First-principles data

amorphous InGaZnO4 with a low mass density of 5.24 g cm⁻³, In atom (neighbours O at 2.13, 2.15, 2.15, 2.21 and 2.37 Å; nearest metal Ga at 3.00 Å; 5.47 Å from the defect) at an O vacancy holding one H (charge 0; as H on metal; the missing O was bonded to 2 Ga and 1 Zn; nearest metals Ga at 1.7 Å, Ga at 1.8 Å, Zn at 3.1 Å, Zn at 3.4 Å and In at 3.8 Å)
functional: DFT (r2SCAN)
remark: not checked against measurements; a learned potential made the glass; this method's Ga and In couplings were 30 to 70% too small in two measured radicals; the isotropic part lacks core polarization; this form is never the stable one in HSE06
¹¹⁵In isotropic hyperfine coupling constant: 34.9 MHz
smallest-magnitude eigenvalue of the In-115 hyperfine matrix: 34.6 MHz
intermediate-magnitude principal value of the ¹¹⁵In hyperfine tensor: 34.7 MHz
strongest principal hyperfine coupling to the indium-115 nucleus: 35.2 MHz